CdIn2Se4 in #121, holes in the valence band by HSE06 + SOC → thermoelectric power (TEP) at 300 K with doping of 1e+18 per cubic centimetre 438 uV/K, thermoelectric power (TEP) at 300 K with doping of 1e+19 per cubic centimetre 260 uV/K, thermoelectric power (TEP) at 300 K with doping of 1e+20 per cubic centimetre 138 uV/K, thermoelectric power (TEP) at 300 K with doping of 1e+21 per cubic centimetre 49 uV/K
ordered GeTe0.75Se0.25 in #160, conduction electrons by r2SCAN + SOC (remark: The undoped crystal's own electrons and holes change the coefficient by 10 μV/K or more up to 10¹⁸ per cm³ at 300 K, up to 10¹⁹ at 600 K and up to 10²⁰ at 900 K, and the second set's often at heavier doping and lower temperature too. Those values, of which some even have their sign reversed, hang on the gap, and on giving electrons and holes the same relaxation time. r2SCAN usually makes a gap too narrow. HSE06 gives these bands a gap of 0.42 eV) → thermoelectric power (TEP) at 300 K with doping of 1e+18 per cubic centimetre -406 uV/K, thermoelectric power (TEP) at 300 K with doping of 1e+19 per cubic centimetre -223 uV/K, thermoelectric power (TEP) at 300 K with doping of 1e+20 per cubic centimetre -61 uV/K, thermoelectric power (TEP) at 300 K with doping of 1e+21 per cubic centimetre -44 uV/K
Sc2Rh5AlB2 in P4/mbm, holes by r2SCAN + SOC (remark: The undoped crystal's own electrons and holes change the coefficient by 10 μV/K or more up to 10²¹ per cm³ at 300 K, up to 10²¹ at 600 K and up to 10²¹ at 900 K, and the second set's often at heavier doping and lower temperature too. Those values hang on the overlap, and on giving electrons and holes the same relaxation time. r2SCAN can close a real gap. HSE06 gives these bands no gap) → thermoelectric power (TEP) at 300 K with doping of 1e+18 per cubic centimetre 26 uV/K, thermoelectric power (TEP) at 300 K with doping of 1e+19 per cubic centimetre 26 uV/K, thermoelectric power (TEP) at 300 K with doping of 1e+20 per cubic centimetre 25 uV/K, thermoelectric power (TEP) at 300 K with doping of 1e+21 per cubic centimetre 22 uV/K
W3MoSe4S4 in #156, conduction electrons by HSE06 + SOC → thermoelectric power (TEP) at 300 K with doping of 1e+18 per cubic centimetre -485 uV/K, thermoelectric power (TEP) at 300 K with doping of 1e+19 per cubic centimetre -289 uV/K, thermoelectric power (TEP) at 300 K with doping of 1e+20 per cubic centimetre -110 uV/K, thermoelectric power (TEP) at 300 K with doping of 1e+21 per cubic centimetre -35 uV/K
LaAlWO6 in #149, holes in the valence band by r2SCAN + SOC → thermoelectric power (TEP) at 300 K with doping of 1e+18 per cubic centimetre 706 uV/K, thermoelectric power (TEP) at 300 K with doping of 1e+19 per cubic centimetre 508 uV/K, thermoelectric power (TEP) at 300 K with doping of 1e+20 per cubic centimetre 315 uV/K, thermoelectric power (TEP) at 300 K with doping of 1e+21 per cubic centimetre 148 uV/K
CuPt-ordered GaAs0.5P0.5 in #160, holes in the valence band by HSE06 + SOC → thermoelectric power (TEP) at 300 K with doping of 1e+18 per cubic centimetre 383 uV/K, thermoelectric power (TEP) at 300 K with doping of 1e+19 per cubic centimetre 210 uV/K, thermoelectric power (TEP) at 300 K with doping of 1e+20 per cubic centimetre 100 uV/K, thermoelectric power (TEP) at 300 K with doping of 1e+21 per cubic centimetre 40 uV/K
SrYCuSe3 in #63, conduction electrons by HSE06 + SOC → thermoelectric power (TEP) at 300 K with doping of 1e+18 per cubic centimetre -431 uV/K, thermoelectric power (TEP) at 300 K with doping of 1e+19 per cubic centimetre -238 uV/K, thermoelectric power (TEP) at 300 K with doping of 1e+20 per cubic centimetre -83 uV/K
RbNaLi6Si2O8 in C2/m, holes by HSE06 + SOC (remark: The holes are so heavy that they may hop rather than move in bands, which the calculation assumes) → thermoelectric power (TEP) at 300 K with doping of 1e+18 per cubic centimetre 725 uV/K, thermoelectric power (TEP) at 300 K with doping of 1e+19 per cubic centimetre 527 uV/K, thermoelectric power (TEP) at 300 K with doping of 1e+20 per cubic centimetre 329 uV/K, thermoelectric power (TEP) at 300 K with doping of 1e+21 per cubic centimetre 133 uV/K
SrTiF6 in #225, conduction electrons by r2SCAN + SOC (remark: The electrons are so heavy that they may hop rather than move in bands, which the calculation assumes) → thermoelectric power (TEP) at 300 K with doping of 1e+18 per cubic centimetre -834 uV/K, thermoelectric power (TEP) at 300 K with doping of 1e+19 per cubic centimetre -635 uV/K, thermoelectric power (TEP) at 300 K with doping of 1e+20 per cubic centimetre -437 uV/K, thermoelectric power (TEP) at 300 K with doping of 1e+21 per cubic centimetre -238 uV/K
Li3PrSb2 in #164, conduction electrons by HSE06 hybrid DFT → thermoelectric power (TEP) at 300 K with doping of 1e+18 per cubic centimetre -79 uV/K, thermoelectric power (TEP) at 300 K with doping of 1e+19 per cubic centimetre -229 uV/K, thermoelectric power (TEP) at 300 K with doping of 1e+20 per cubic centimetre -100 uV/K, thermoelectric power (TEP) at 300 K with doping of 1e+21 per cubic centimetre -35 uV/K
BaSnSi2O6 in #63, conduction electrons by HSE06 + SOC → thermoelectric power (TEP) at 300 K with doping of 1e+18 per cubic centimetre -530 uV/K, thermoelectric power (TEP) at 300 K with doping of 1e+19 per cubic centimetre -334 uV/K, thermoelectric power (TEP) at 300 K with doping of 1e+20 per cubic centimetre -151 uV/K, thermoelectric power (TEP) at 300 K with doping of 1e+21 per cubic centimetre -44 uV/K
BiSb3Te6 in #166, holes in the valence band by r2SCAN + SOC (remark: The undoped crystal's own electrons and holes change the coefficient by 10 μV/K or more up to 10¹⁸ per cm³ at 300 K, up to 10¹⁹ at 600 K and up to 10²⁰ at 900 K, and the second set's often at heavier doping and lower temperature too. Those values hang on the gap, and on giving electrons and holes the same relaxation time. r2SCAN usually makes a gap too narrow. HSE06 gives these bands a gap of 0.14 eV) → thermoelectric power (TEP) at 300 K with doping of 1e+18 per cubic centimetre 220 uV/K, thermoelectric power (TEP) at 300 K with doping of 1e+19 per cubic centimetre 288 uV/K, thermoelectric power (TEP) at 300 K with doping of 1e+20 per cubic centimetre 119 uV/K, thermoelectric power (TEP) at 300 K with doping of 1e+21 per cubic centimetre 26 uV/K